Calculated properties

Within r2SCAN+rVV10, (cyclopentadienyl)trimethoxohafnium adsorbed on a full inhibitor layer of acetylacetone (enol) (bound by Hacac + OH* → C5H7O2* + H2O; 3.3 per nm²) on amorphous HfO2 with 6.7 OH per nm² (1.19 nm² cell) (remark: one patch of a glass that a learned potential made) is found to have a shortest distance from the molecule's O to an inhibitor's H of 2.41 Å, a Δz of the precursor's Hf from the undisturbed layer's top heavy atom, positive above it of 1.9 Å and a Q_Bader(adsorbate) of 0.00 e.